Relaxed structures from a DFT study of interstitial Si inside the layer in free-standing monolayer WSi2N4

They can include metastable forms and reference structures, such as a clean host or a free molecule. Learned potentials proposed many of the starting structures, and made any amorphous part.

A slab (N144Si73W36, charge -2, net moment 2 μB), relaxed in r2SCAN+rVV10:
253
Lattice="17.354 0 0 -8.677 15.029 0 0 0 23" pbc="T T F"
N 15.809 0.891 7.843
N -5.693 13.306 7.849
N 1.483 0.844 7.901
N -0.008 3.371 7.936
N 5.754 13.35 7.937
N 8.687 13.322 7.901
N 4.35 0.827 8.041
N 12.982 0.836 8.045
N 2.893 3.346 8.045
N 14.444 3.368 8.045
N -1.447 5.855 8.05
N -4.31 10.833 8.041
N 10.135 10.847 8.041
N 7.225 10.85 8.045
N -2.86 13.345 8.041
N 2.882 13.354 8.05
N 7.232 0.832 8.058
N 10.113 0.835 8.059
N 5.782 3.338 8.059
N 8.672 3.341 8.059
N 11.561 3.344 8.062
N 4.339 5.844 8.059
N 7.229 5.845 8.059
N 10.119 5.847 8.059
N 1.448 5.85 8.051
N 13.01 5.853 8.059
N -2.886 8.344 8.057
N 0.006 8.348 8.054
N 2.896 8.347 8.059
N 5.785 8.348 8.059
N 11.572 8.349 8.058
N 8.677 8.352 8.059
N -1.431 10.845 8.051
N 1.45 10.849 8.054
N 4.334 10.849 8.051
N 0.008 13.355 8.057
Si -7.163 14.154 8.33
Si -0.042 1.644 8.427
Si 7.232 14.243 8.427
Si 2.891 1.666 8.522
Si 14.432 1.686 8.506
Si -1.439 4.173 8.532
Si 1.426 4.166 8.532
Si -5.757 11.684 8.514
Si 5.782 11.71 8.532
Si 8.679 11.692 8.522
Si -4.321 14.172 8.514
Si 4.343 14.187 8.532
Si 5.782 1.665 8.561
Si 8.672 1.67 8.564
Si 11.557 1.67 8.564
Si 4.331 4.172 8.562
Si 7.225 4.175 8.564
Si 10.118 4.177 8.565
Si 13.009 4.184 8.564
Si -2.889 6.677 8.562
Si 0.002 6.678 8.558
Si 2.89 6.676 8.563
Si 5.782 6.68 8.563
Si 8.674 6.684 8.564
Si 11.567 6.683 8.564
Si -4.329 9.177 8.561
Si -1.439 9.179 8.559
Si 1.45 9.181 8.56
Si 4.34 9.187 8.563
Si 7.229 9.191 8.562
Si 10.126 9.188 8.561
Si -2.876 11.679 8.552
Si 0.008 11.685 8.559
Si 2.895 11.688 8.558
Si -1.436 14.189 8.561
Si 1.449 14.192 8.562
N -6.916 14.012 10.036
N 0.007 1.903 10.137
N 7.033 14.071 10.138
N 2.88 1.661 10.265
N 5.782 1.666 10.29
N 8.673 1.673 10.293
N 11.562 1.67 10.293
N 14.458 1.671 10.258
N -1.45 4.186 10.274
N 1.441 4.182 10.274
N 4.332 4.172 10.292
N 7.225 4.174 10.293
N 10.12 4.176 10.294
N 13.012 4.181 10.293
N -2.891 6.678 10.292
N 0 6.682 10.289
N 2.889 6.676 10.292
N 5.784 6.679 10.292
N 8.674 6.684 10.293
N 11.565 6.681 10.293
N -4.333 9.181 10.29
N -1.442 9.18 10.289
N 1.449 9.182 10.29
N 4.339 9.188 10.292
N 7.23 9.191 10.292
N 10.124 9.188 10.29
N -5.757 11.67 10.259
N -2.877 11.68 10.283
N 0.005 11.687 10.289
N 2.89 11.687 10.289
N 5.776 11.689 10.274
N 8.678 11.703 10.265
N -4.308 14.179 10.259
N -1.441 14.19 10.29
N 1.448 14.193 10.292
N 4.327 14.191 10.274
W -8.568 14.967 10.378
W 8.677 -0.001 11.54
W 14.458 0.008 11.526
W 1.423 2.506 11.527
W 4.326 2.495 11.533
W 7.224 2.502 11.54
W 10.121 2.505 11.541
W 13.016 2.504 11.534
W 15.898 2.504 11.526
W -2.887 5.007 11.538
W -0.001 5.006 11.538
W 2.881 5.001 11.538
W 5.777 5.008 11.54
W 8.673 5.012 11.543
W 11.568 5.011 11.541
W -4.338 7.514 11.54
W -1.445 7.513 11.54
W 1.445 7.513 11.54
W 4.337 7.515 11.539
W 7.228 7.521 11.54
W 10.121 7.521 11.54
W -5.78 10.026 11.533
W -2.887 10.016 11.538
W 0.003 10.017 11.541
W 2.893 10.02 11.54
W 5.786 10.033 11.538
W 8.679 10.035 11.533
W -7.201 12.537 11.506
W -4.326 12.517 11.529
W -1.441 12.52 11.538
W 1.448 12.523 11.54
W 4.341 12.526 11.537
W 7.218 12.543 11.527
W -5.781 14.996 11.506
W -2.896 15.021 11.533
W 2.897 15.025 11.538
Si 17.317 0.021 12.549
N 2.871 1.648 12.782
N 5.776 1.663 12.783
N 8.673 1.671 12.789
N 11.568 1.669 12.786
N 14.461 1.67 12.794
N -1.444 4.171 12.796
N 1.435 4.168 12.8
N 4.33 4.168 12.784
N 7.223 4.173 12.789
N 10.122 4.175 12.79
N 13.016 4.176 12.786
N -2.891 6.678 12.788
N 0 6.68 12.79
N 2.89 6.676 12.787
N 5.784 6.679 12.788
N 8.674 6.686 12.789
N 11.566 6.681 12.789
N -4.337 9.186 12.786
N -1.445 9.182 12.79
N 1.449 9.183 12.79
N 4.34 9.188 12.787
N 7.232 9.194 12.784
N 10.124 9.194 12.783
N -5.776 11.698 12.791
N -2.884 11.684 12.788
N 0.003 11.689 12.79
N 2.891 11.688 12.79
N 5.785 11.701 12.8
N 8.685 11.718 12.782
N -4.342 14.181 12.791
N -1.448 14.191 12.786
N 1.448 14.193 12.788
N 4.343 14.193 12.796
N -7.226 14.191 12.948
N -0.019 1.711 12.966
N 7.185 14.19 12.965
Si 2.885 1.665 14.514
Si 5.779 1.666 14.511
Si 8.673 1.67 14.516
Si 11.567 1.67 14.513
Si 14.457 1.672 14.529
Si -1.447 4.184 14.528
Si 1.443 4.182 14.531
Si 4.334 4.172 14.512
Si 7.227 4.174 14.516
Si 10.121 4.176 14.517
Si 13.014 4.177 14.513
Si -2.895 6.682 14.515
Si 0 6.683 14.518
Si 2.893 6.68 14.514
Si 5.784 6.68 14.515
Si 8.675 6.683 14.516
Si 11.567 6.682 14.516
Si -4.338 9.185 14.513
Si -1.446 9.184 14.518
Si 1.446 9.184 14.518
Si 4.338 9.183 14.514
Si 7.231 9.189 14.512
Si 10.123 9.19 14.511
Si -5.778 11.69 14.522
Si -2.889 11.687 14.516
Si 0 11.688 14.518
Si 2.889 11.687 14.518
Si 5.776 11.688 14.531
Si 8.677 11.697 14.514
Si -4.336 14.187 14.522
Si -1.447 14.193 14.513
Si 1.442 14.194 14.515
Si 4.33 14.189 14.528
Si -0.005 1.703 14.691
Si -7.213 14.183 14.672
Si 7.199 14.181 14.691
N 4.339 0.831 15.019
N 7.228 0.834 15.02
N 10.119 0.836 15.021
N 13.006 0.834 15.027
N 2.891 3.34 15.022
N 5.781 3.337 15.02
N 8.674 3.34 15.024
N 11.567 3.341 15.021
N 14.457 3.347 15.027
N 4.338 5.843 15.02
N 7.23 5.845 15.023
N 10.121 5.846 15.024
N 13.013 5.847 15.021
N -1.45 5.856 15.025
N 1.448 5.855 15.026
N 2.893 8.348 15.022
N 5.785 8.35 15.02
N -2.893 8.35 15.022
N 0 8.352 15.026
N 8.677 8.353 15.02
N 11.568 8.352 15.02
N -4.332 10.849 15.023
N 4.33 10.847 15.026
N -1.444 10.853 15.025
N 1.444 10.852 15.026
N 7.229 10.854 15.023
N 10.126 10.855 15.019
N -2.885 13.355 15.023
N -0.002 13.359 15.022
N 2.88 13.356 15.025
N -0.003 3.39 15.12
N -5.75 13.339 15.103
N 5.739 13.336 15.12
N 1.463 0.85 15.15
N 15.878 0.851 15.157
N 8.672 13.336 15.15

A slab (N144Si73W36), relaxed in r2SCAN+rVV10:
253
Lattice="17.354 0 0 -8.677 15.029 0 0 0 23" pbc="T T F"
N 1.443 0.836 7.093
N 4.335 0.836 7.082
N 7.23 0.835 7.075
N 10.124 0.835 7.075
N 13.019 0.836 7.082
N 15.911 0.836 7.093
N 0 3.335 7.093
N 2.891 3.339 7.083
N 5.784 3.34 7.076
N 8.677 3.34 7.074
N 11.57 3.34 7.076
N 14.463 3.339 7.083
N -1.446 5.84 7.081
N 1.446 5.84 7.081
N 4.338 5.844 7.074
N 7.231 5.844 7.073
N 10.124 5.844 7.073
N 13.016 5.844 7.075
N -2.892 8.348 7.074
N 0 8.348 7.074
N 2.892 8.348 7.074
N 5.784 8.349 7.073
N 8.677 8.349 7.072
N 11.57 8.349 7.073
N -4.339 10.855 7.074
N -1.446 10.854 7.075
N 1.446 10.854 7.075
N 4.339 10.855 7.074
N 7.231 10.854 7.074
N 10.123 10.854 7.074
N -5.788 13.361 7.082
N -2.894 13.36 7.076
N 0 13.36 7.075
N 2.894 13.36 7.076
N 5.788 13.361 7.082
N 8.677 13.36 7.083
Si 0 1.669 7.596
Si 2.89 1.67 7.582
Si 5.783 1.67 7.569
Si 8.677 1.67 7.567
Si 11.571 1.67 7.569
Si 14.465 1.67 7.582
Si -1.446 4.172 7.58
Si 1.446 4.172 7.58
Si 4.338 4.174 7.569
Si 7.231 4.175 7.567
Si 10.124 4.175 7.567
Si 13.017 4.174 7.569
Si -2.892 6.678 7.568
Si 0 6.678 7.568
Si 2.892 6.678 7.568
Si 5.785 6.679 7.566
Si 8.677 6.679 7.566
Si 11.57 6.679 7.566
Si -4.338 9.184 7.566
Si -1.446 9.184 7.567
Si 1.446 9.184 7.567
Si 4.339 9.184 7.566
Si 7.231 9.184 7.565
Si 10.123 9.184 7.565
Si -5.785 11.69 7.568
Si -2.893 11.69 7.568
Si 0 11.69 7.568
Si 2.893 11.69 7.568
Si 5.786 11.69 7.568
Si 8.677 11.689 7.568
Si -7.233 14.195 7.582
Si -4.34 14.195 7.572
Si -1.447 14.195 7.568
Si 1.447 14.195 7.568
Si 4.341 14.195 7.572
Si 7.233 14.195 7.583
N 0 1.667 9.336
N 2.885 1.671 9.315
N 5.784 1.67 9.303
N 8.677 1.67 9.301
N 11.57 1.67 9.303
N 14.47 1.671 9.315
N -1.443 4.168 9.314
N 1.444 4.168 9.314
N 4.337 4.176 9.303
N 7.23 4.175 9.301
N 10.124 4.175 9.301
N 13.017 4.176 9.304
N -2.893 6.679 9.302
N 0 6.681 9.302
N 2.893 6.679 9.302
N 5.785 6.678 9.301
N 8.677 6.678 9.3
N 11.57 6.678 9.301
N -4.338 9.184 9.3
N -1.446 9.185 9.301
N 1.446 9.185 9.301
N 4.338 9.184 9.3
N 7.231 9.183 9.299
N 10.123 9.183 9.299
N -5.784 11.689 9.302
N -2.892 11.69 9.302
N 0 11.69 9.302
N 2.893 11.69 9.302
N 5.785 11.689 9.302
N 8.677 11.688 9.301
N -7.236 14.199 9.316
N -4.339 14.194 9.305
N -1.446 14.194 9.302
N 1.447 14.194 9.302
N 4.339 14.194 9.305
N 7.236 14.199 9.316
W -5.785 10.018 10.55
W 5.785 10.018 10.55
W 0 0.007 10.59
W 5.785 0 10.554
W 8.677 0 10.552
W 11.569 0 10.554
W -1.437 2.497 10.586
W 1.437 2.497 10.586
W 4.339 2.506 10.553
W 7.231 2.505 10.551
W 10.123 2.505 10.551
W 13.015 2.506 10.553
W -2.894 5.011 10.554
W 0 5.015 10.551
W 2.894 5.011 10.554
W 5.785 5.01 10.554
W 8.677 5.01 10.552
W 11.57 5.01 10.553
W -4.34 7.515 10.551
W -1.447 7.516 10.553
W 1.447 7.516 10.553
W 4.34 7.515 10.551
W 7.231 7.513 10.55
W 10.123 7.513 10.55
W -2.893 10.02 10.552
W 0 10.02 10.552
W 2.893 10.02 10.552
W 8.677 10.017 10.55
W -4.338 12.523 10.554
W -1.446 12.525 10.553
W 1.446 12.525 10.553
W 4.339 12.523 10.554
W 7.232 12.521 10.553
W 10.122 12.521 10.553
W -5.784 15.027 10.558
W 5.784 15.027 10.558
N 2.905 1.672 11.804
N 5.788 1.672 11.803
N 8.677 1.671 11.802
N 11.566 1.672 11.803
N 14.45 1.672 11.804
N -1.44 4.183 11.802
N 1.44 4.183 11.802
N 4.338 4.175 11.808
N 7.231 4.175 11.803
N 10.123 4.175 11.803
N 13.017 4.175 11.808
N -2.896 6.684 11.803
N 0 6.684 11.805
N 2.896 6.684 11.803
N 5.785 6.68 11.802
N 8.677 6.679 11.802
N 11.569 6.68 11.802
N -4.34 9.184 11.801
N -1.447 9.186 11.803
N 1.447 9.186 11.803
N 4.34 9.184 11.801
N 7.231 9.182 11.801
N 10.123 9.182 11.801
N -5.784 11.684 11.802
N -2.892 11.689 11.803
N 0 11.69 11.803
N 2.892 11.689 11.803
N 5.784 11.684 11.802
N 8.677 11.684 11.803
N -7.223 14.18 11.806
N -4.336 14.193 11.807
N -1.445 14.195 11.804
N 1.446 14.195 11.804
N 4.336 14.193 11.807
N 7.224 14.18 11.806
N 0 1.673 11.908
Si 2.908 1.655 13.527
Si 5.793 1.669 13.537
Si 8.677 1.67 13.536
Si 11.562 1.669 13.537
Si 14.446 1.656 13.527
Si -1.478 4.231 13.505
Si 1.479 4.231 13.505
Si 4.342 4.177 13.542
Si 7.232 4.176 13.537
Si 10.122 4.176 13.537
Si 13.012 4.177 13.542
Si -2.904 6.699 13.537
Si 0 6.695 13.538
Si 2.904 6.699 13.537
Si 5.788 6.681 13.536
Si 8.677 6.679 13.535
Si 11.566 6.681 13.536
Si -4.341 9.188 13.535
Si -1.447 9.192 13.537
Si 1.447 9.192 13.537
Si 4.341 9.188 13.535
Si 7.232 9.183 13.535
Si 10.122 9.183 13.535
Si -5.78 11.68 13.536
Si -2.891 11.69 13.538
Si 0 11.692 13.538
Si 2.892 11.69 13.538
Si 5.781 11.68 13.536
Si 8.677 11.686 13.537
Si -7.213 14.171 13.534
Si -4.335 14.191 13.542
Si -1.445 14.194 13.538
Si 1.445 14.194 13.538
Si 4.335 14.191 13.542
Si 7.213 14.171 13.534
Si 0 1.629 13.796
N 1.52 0.785 14.026
N 4.356 0.835 14.033
N 7.235 0.835 14.031
N 10.119 0.835 14.031
N 12.998 0.835 14.033
N 15.834 0.785 14.026
N 2.879 3.341 14.034
N 5.786 3.341 14.033
N 8.677 3.34 14.03
N 11.568 3.341 14.033
N 14.475 3.342 14.034
N 0 3.446 14.045
N 4.341 5.848 14.032
N 7.232 5.845 14.03
N 10.122 5.845 14.03
N 13.013 5.848 14.032
N -1.458 5.876 14.034
N 1.459 5.876 14.034
N 5.785 8.35 14.028
N 8.677 8.348 14.029
N 11.569 8.35 14.029
N -2.896 8.361 14.032
N 0 8.36 14.032
N 2.896 8.361 14.032
N 7.23 10.85 14.029
N 10.124 10.85 14.029
N -4.335 10.851 14.031
N -1.445 10.858 14.031
N 1.445 10.858 14.031
N 4.335 10.851 14.03
N -5.771 13.339 14.035
N 5.771 13.339 14.035
N -2.888 13.358 14.033
N 0 13.36 14.031
N 2.888 13.358 14.033
N 8.677 13.355 14.027
Si 0.008 2.808 15.928

A slab (N144Si73W36), relaxed in HSE06:
253
Lattice="17.3367 0 0 -8.6683 15.014 0 0 0 23" pbc="T T F"
N 1.441 0.836 7.096
N 4.33 0.836 7.085
N 7.223 0.835 7.077
N 10.114 0.835 7.077
N 13.006 0.836 7.085
N 15.896 0.836 7.096
N 0 3.332 7.096
N 2.888 3.335 7.086
N 5.778 3.337 7.078
N 8.668 3.337 7.077
N 11.559 3.337 7.078
N 14.449 3.335 7.086
N -1.444 5.835 7.084
N 1.444 5.835 7.084
N 4.334 5.838 7.077
N 7.223 5.839 7.076
N 10.113 5.839 7.076
N 13.003 5.838 7.077
N -2.889 8.34 7.077
N 0 8.34 7.077
N 2.889 8.34 7.077
N 5.779 8.341 7.075
N 8.668 8.341 7.075
N 11.558 8.341 7.075
N -4.334 10.844 7.076
N -1.445 10.844 7.077
N 1.445 10.844 7.077
N 4.335 10.844 7.076
N 7.224 10.844 7.076
N 10.113 10.844 7.076
N -5.782 13.348 7.084
N -2.891 13.347 7.078
N 0 13.347 7.078
N 2.891 13.347 7.078
N 5.782 13.348 7.084
N 8.668 13.347 7.086
Si 0 1.667 7.599
Si 2.887 1.669 7.585
Si 5.778 1.669 7.572
Si 8.668 1.668 7.57
Si 11.559 1.669 7.572
Si 14.45 1.669 7.585
Si -1.444 4.167 7.584
Si 1.444 4.167 7.584
Si 4.333 4.17 7.572
Si 7.223 4.171 7.57
Si 10.113 4.171 7.57
Si 13.004 4.17 7.572
Si -2.889 6.672 7.571
Si 0 6.672 7.572
Si 2.889 6.672 7.571
Si 5.779 6.673 7.569
Si 8.668 6.673 7.568
Si 11.558 6.673 7.569
Si -4.334 9.175 7.569
Si -1.445 9.175 7.57
Si 1.445 9.175 7.57
Si 4.334 9.175 7.569
Si 7.224 9.175 7.568
Si 10.113 9.175 7.568
Si -5.78 11.678 7.571
Si -2.89 11.678 7.57
Si 0 11.678 7.57
Si 2.89 11.678 7.57
Si 5.78 11.678 7.571
Si 8.668 11.678 7.571
Si -7.226 14.181 7.586
Si -4.336 14.181 7.575
Si -1.445 14.181 7.571
Si 1.446 14.181 7.571
Si 4.336 14.181 7.575
Si 7.226 14.181 7.586
N 0 1.666 9.338
N 2.881 1.669 9.318
N 5.778 1.669 9.305
N 8.668 1.669 9.303
N 11.558 1.669 9.305
N 14.455 1.669 9.318
N -1.442 4.164 9.317
N 1.442 4.164 9.317
N 4.333 4.172 9.306
N 7.223 4.171 9.304
N 10.114 4.171 9.304
N 13.004 4.172 9.306
N -2.89 6.672 9.305
N 0 6.675 9.305
N 2.89 6.672 9.305
N 5.779 6.672 9.303
N 8.668 6.672 9.302
N 11.558 6.672 9.303
N -4.334 9.175 9.302
N -1.445 9.176 9.304
N 1.445 9.176 9.304
N 4.334 9.175 9.302
N 7.224 9.174 9.302
N 10.113 9.174 9.302
N -5.779 11.677 9.304
N -2.89 11.678 9.304
N 0 11.678 9.304
N 2.89 11.678 9.304
N 5.779 11.677 9.304
N 8.668 11.676 9.304
N -7.229 14.185 9.319
N -4.335 14.18 9.308
N -1.445 14.18 9.304
N 1.445 14.18 9.304
N 4.335 14.18 9.308
N 7.229 14.185 9.318
W 5.779 0 10.548
W 8.668 0.001 10.546
W 11.558 0 10.548
W 4.335 2.504 10.547
W 7.224 2.503 10.545
W 10.113 2.503 10.545
W 13.002 2.504 10.547
W -2.891 5.006 10.548
W 0 5.01 10.546
W 2.891 5.006 10.548
W 5.779 5.005 10.547
W 8.668 5.005 10.545
W 11.558 5.005 10.547
W -4.335 7.508 10.545
W -1.445 7.509 10.547
W 1.446 7.509 10.547
W 4.335 7.508 10.545
W 7.224 7.506 10.544
W 10.113 7.506 10.544
W -5.779 10.008 10.544
W -2.89 10.01 10.545
W 0 10.011 10.546
W 2.89 10.01 10.545
W 5.779 10.008 10.544
W 8.668 10.007 10.544
W -4.334 12.511 10.547
W -1.445 12.512 10.546
W 1.445 12.512 10.546
W 4.334 12.511 10.547
W 7.225 12.509 10.547
W 10.112 12.509 10.547
W 0 0.007 10.584
W -1.435 2.495 10.58
W 1.436 2.495 10.58
W -5.778 15.012 10.552
W 5.778 15.012 10.552
N 2.902 1.67 11.789
N 5.782 1.671 11.788
N 8.668 1.67 11.787
N 11.555 1.671 11.788
N 14.435 1.67 11.789
N -1.438 4.179 11.789
N 1.439 4.179 11.789
N 4.334 4.171 11.793
N 7.224 4.171 11.788
N 10.113 4.171 11.788
N 13.003 4.171 11.793
N -2.893 6.677 11.789
N 0 6.677 11.79
N 2.893 6.677 11.789
N 5.78 6.673 11.787
N 8.668 6.672 11.787
N 11.557 6.673 11.788
N -4.335 9.175 11.786
N -1.445 9.177 11.789
N 1.446 9.177 11.788
N 4.335 9.175 11.786
N 7.224 9.173 11.786
N 10.113 9.173 11.786
N -5.778 11.673 11.787
N -2.889 11.677 11.789
N 0 11.678 11.788
N 2.889 11.677 11.789
N 5.779 11.673 11.787
N 8.668 11.672 11.788
N -7.216 14.166 11.792
N -4.332 14.178 11.792
N -1.444 14.181 11.789
N 1.444 14.181 11.789
N 4.332 14.178 11.792
N 7.216 14.166 11.791
N 0 1.672 11.893
Si 2.905 1.655 13.512
Si 5.787 1.668 13.521
Si 8.668 1.669 13.52
Si 11.55 1.668 13.521
Si 14.431 1.654 13.512
Si -1.476 4.225 13.492
Si 1.477 4.226 13.492
Si 4.338 4.173 13.526
Si 7.225 4.172 13.521
Si 10.112 4.172 13.521
Si 12.999 4.173 13.526
Si -2.901 6.692 13.522
Si 0 6.689 13.523
Si 2.901 6.692 13.522
Si 5.782 6.674 13.521
Si 8.668 6.673 13.52
Si 11.555 6.674 13.521
Si -4.337 9.179 13.519
Si -1.446 9.183 13.522
Si 1.446 9.183 13.522
Si 4.337 9.179 13.519
Si 7.225 9.174 13.519
Si 10.112 9.174 13.519
Si -5.775 11.669 13.521
Si -2.889 11.679 13.522
Si 0 11.681 13.522
Si 2.889 11.679 13.522
Si 5.775 11.669 13.521
Si 8.668 11.675 13.522
Si -7.206 14.158 13.519
Si -4.331 14.177 13.526
Si -1.443 14.181 13.522
Si 1.443 14.18 13.522
Si 4.331 14.177 13.526
Si 7.206 14.158 13.519
Si -0.001 1.628 13.778
N 1.518 0.785 14.012
N 4.351 0.834 14.018
N 7.228 0.835 14.016
N 10.109 0.835 14.016
N 12.985 0.834 14.018
N 15.818 0.785 14.011
N 2.878 3.338 14.019
N 5.78 3.337 14.018
N 8.668 3.337 14.015
N 11.557 3.337 14.018
N 14.459 3.338 14.019
N 0.001 3.441 14.038
N 4.336 5.842 14.017
N 7.225 5.839 14.015
N 10.112 5.839 14.015
N 13 5.842 14.017
N -1.457 5.87 14.019
N 1.457 5.87 14.018
N 5.78 8.341 14.013
N 8.668 8.34 14.014
N 11.557 8.341 14.014
N -2.893 8.353 14.016
N 0 8.352 14.017
N 2.893 8.353 14.016
N -4.331 10.841 14.015
N -1.444 10.848 14.016
N 1.444 10.848 14.016
N 4.331 10.841 14.015
N 7.223 10.839 14.014
N 10.114 10.839 14.014
N -5.765 13.327 14.02
N -2.885 13.345 14.018
N 0 13.347 14.016
N 2.885 13.345 14.018
N 5.765 13.326 14.02
N 8.668 13.341 14.012
Si 0.008 2.789 15.925

A slab (N144Si73W36, charge -1, net moment 1 μB), relaxed in HSE06:
253
Lattice="17.3367 0 0 -8.6683 15.014 0 0 0 23" pbc="T T F"
N 1.464 0.858 7.936
N 15.871 0.858 7.936
N -0.001 3.45 7.862
N 8.668 13.236 7.873
N -5.753 13.322 7.954
N 5.751 13.321 7.953
N 4.338 0.831 8.064
N 7.223 0.835 8.078
N 10.113 0.835 8.078
N 12.998 0.831 8.064
N 2.886 3.35 8.061
N 5.775 3.335 8.078
N 8.668 3.335 8.077
N 11.56 3.335 8.078
N 14.449 3.35 8.061
N 4.332 5.841 8.077
N 7.222 5.834 8.078
N 10.113 5.834 8.078
N 13.004 5.841 8.077
N -1.45 5.875 8.061
N 1.449 5.875 8.061
N 5.774 8.332 8.078
N 8.668 8.332 8.081
N 11.562 8.332 8.078
N -2.891 8.35 8.075
N -0.001 8.36 8.07
N 2.89 8.35 8.075
N -4.325 10.837 8.07
N -1.443 10.85 8.073
N 1.442 10.85 8.073
N 4.324 10.837 8.07
N 7.207 10.815 8.065
N 10.128 10.815 8.065
N -2.883 13.345 8.071
N 2.882 13.345 8.071
N -0.001 13.351 8.077
Si -0.001 1.761 8.34
Si -7.257 14.148 8.443
Si 7.256 14.148 8.442
Si 2.885 1.669 8.536
Si 14.451 1.669 8.535
Si -1.436 4.2 8.528
Si 1.435 4.2 8.528
Si 8.668 11.643 8.521
Si -5.775 11.683 8.546
Si 5.774 11.683 8.546
Si -4.35 14.166 8.545
Si 4.349 14.166 8.545
Si 5.773 1.663 8.574
Si 8.668 1.666 8.575
Si 11.563 1.663 8.574
Si 4.328 4.171 8.573
Si 7.221 4.166 8.575
Si 10.115 4.166 8.575
Si 13.008 4.171 8.573
Si -2.892 6.686 8.573
Si -0.001 6.694 8.564
Si 2.891 6.686 8.573
Si 5.776 6.669 8.576
Si 8.668 6.667 8.576
Si 11.559 6.669 8.576
Si -4.335 9.179 8.574
Si -1.446 9.185 8.571
Si 1.445 9.185 8.571
Si 4.334 9.179 8.574
Si 7.217 9.164 8.577
Si 10.118 9.164 8.577
Si -2.89 11.68 8.57
Si -0.001 11.683 8.572
Si 2.889 11.68 8.57
Si -1.448 14.18 8.575
Si 1.447 14.18 8.575
N -0.001 2.041 10.049
N -7.021 14.07 10.154
N 7.019 14.069 10.153
N 2.884 1.665 10.28
N 5.771 1.665 10.307
N 8.668 1.667 10.307
N 11.564 1.665 10.307
N 14.451 1.666 10.28
N -1.445 4.206 10.276
N 1.444 4.206 10.276
N 4.329 4.169 10.304
N 7.221 4.166 10.307
N 10.114 4.166 10.307
N 13.007 4.169 10.304
N -2.892 6.68 10.305
N -0.001 6.689 10.299
N 2.89 6.68 10.305
N 5.778 6.669 10.307
N 8.668 6.667 10.308
N 11.557 6.669 10.307
N -4.335 9.175 10.307
N -1.446 9.181 10.304
N 1.444 9.181 10.304
N 4.334 9.175 10.307
N 7.22 9.169 10.308
N 10.116 9.169 10.308
N -5.77 11.67 10.291
N -2.889 11.678 10.305
N -0.001 11.68 10.305
N 2.887 11.678 10.305
N 5.769 11.669 10.291
N 8.668 11.667 10.276
N -4.331 14.171 10.29
N -1.447 14.18 10.307
N 1.446 14.18 10.307
N 4.33 14.171 10.29
W -0.002 0.136 10.379
W 8.668 0 11.547
W -1.431 2.522 11.513
W 1.429 2.522 11.513
W 4.318 2.497 11.542
W 7.218 2.498 11.547
W 10.117 2.498 11.547
W 13.017 2.497 11.542
W -2.881 5.008 11.541
W -0.001 5.019 11.538
W 2.88 5.008 11.541
W 5.774 5 11.547
W 8.668 5 11.548
W 11.561 5 11.547
W -4.335 7.507 11.547
W -1.445 7.514 11.545
W 1.444 7.514 11.545
W 4.334 7.507 11.547
W 7.223 7.503 11.549
W 10.113 7.503 11.549
W -5.777 10.015 11.546
W -2.89 10.011 11.547
W -0.001 10.013 11.547
W 2.889 10.011 11.547
W 5.775 10.015 11.546
W 8.668 10.009 11.543
W -4.337 12.513 11.546
W -1.446 12.512 11.547
W 1.444 12.512 11.547
W 4.336 12.513 11.546
W 7.231 12.497 11.533
W 10.104 12.497 11.534
W -5.786 15 11.534
W -2.901 15.007 11.546
W 2.899 15.008 11.546
W 5.784 15.001 11.533
Si 8.668 14.97 12.535
N 2.867 1.663 12.781
N 5.768 1.666 12.785
N 8.668 1.667 12.788
N 11.567 1.666 12.785
N 14.468 1.663 12.781
N -1.432 4.174 12.79
N 1.431 4.174 12.79
N 4.324 4.166 12.783
N 7.22 4.166 12.789
N 10.115 4.166 12.789
N 13.011 4.166 12.783
N -2.889 6.675 12.786
N -0.001 6.683 12.788
N 2.888 6.675 12.786
N 5.777 6.669 12.789
N 8.668 6.668 12.79
N 11.558 6.669 12.789
N -4.335 9.175 12.788
N -1.445 9.179 12.79
N 1.444 9.179 12.79
N 4.333 9.175 12.788
N 7.222 9.174 12.786
N 10.114 9.174 12.786
N -5.78 11.682 12.795
N -2.889 11.678 12.79
N -0.001 11.679 12.79
N 2.888 11.678 12.79
N 5.779 11.682 12.795
N 8.668 11.67 12.792
N -4.346 14.174 12.798
N -1.447 14.18 12.787
N 1.446 14.18 12.787
N 4.345 14.174 12.798
N 0 1.677 12.943
N -7.198 14.143 12.962
N 7.198 14.143 12.962
Si 2.882 1.664 14.514
Si 5.773 1.666 14.515
Si 8.668 1.668 14.518
Si 11.562 1.666 14.515
Si 14.454 1.664 14.514
Si -1.442 4.179 14.523
Si 1.441 4.179 14.523
Si 4.328 4.167 14.514
Si 7.221 4.168 14.52
Si 10.114 4.168 14.52
Si 13.007 4.167 14.514
Si -2.89 6.674 14.516
Si -0.001 6.678 14.518
Si 2.889 6.674 14.516
Si 5.777 6.67 14.519
Si 8.668 6.67 14.521
Si 11.558 6.67 14.519
Si -4.333 9.171 14.518
Si -1.445 9.176 14.52
Si 1.444 9.176 14.52
Si 4.331 9.171 14.518
Si 7.222 9.173 14.516
Si 10.114 9.173 14.516
Si -5.77 11.67 14.529
Si -2.886 11.675 14.52
Si -0.001 11.678 14.521
Si 2.885 11.675 14.52
Si 5.768 11.67 14.529
Si 8.668 11.672 14.528
Si -4.328 14.173 14.532
Si -1.444 14.18 14.517
Si 1.442 14.18 14.517
Si 4.327 14.173 14.531
Si -0.001 1.701 14.669
Si -7.189 14.153 14.689
Si 7.188 14.153 14.689
N 4.332 0.832 15.018
N 7.222 0.835 15.015
N 10.114 0.835 15.015
N 13.004 0.832 15.018
N 2.885 3.337 15.014
N 5.775 3.335 15.016
N 8.668 3.336 15.019
N 11.561 3.335 15.016
N 14.451 3.336 15.014
N -1.447 5.848 15.018
N 1.445 5.848 15.018
N 4.332 5.836 15.016
N 7.222 5.836 15.02
N 10.113 5.836 15.02
N 13.004 5.836 15.016
N -2.889 8.34 15.019
N -0.001 8.344 15.022
N 2.888 8.34 15.019
N 5.777 8.337 15.018
N 8.668 8.339 15.017
N 11.558 8.337 15.018
N -4.326 10.834 15.021
N -1.443 10.843 15.022
N 1.442 10.843 15.022
N 4.324 10.834 15.021
N 7.219 10.837 15.022
N 10.117 10.837 15.022
N -2.879 13.342 15.021
N -0.001 13.347 15.018
N 2.878 13.342 15.021
N 1.459 0.837 15.129
N 15.877 0.837 15.129
N -0.001 3.381 15.099
N -5.734 13.316 15.116
N 5.733 13.316 15.115
N 8.668 13.319 15.138
